Crystal  Symmetry  Case  Functional  Remark  Calculated VBM–CBM gap [eV]
ordered Ge₀.₅Sn₀.₅SSe  No. 8  with the lattice vectors of ZrSnS₂Se₂  GAM  -  0.6
copper metavanadate  No. 2  -0.5% uniaxial strain parallel to [001]  hybrid DFT (HSE06)  -  3.5
Cu2NiO2  R-3m  -  HISS  doubtful: it relaxed to a cell whose proportions differ from the given one's by over 8%  0.0
ordered ZnSn₀.₅Si₀.₅O₃  No. 146  (112̄0) biaxial strain, ε = +1.2%  SCAN+rVV10  -  2.6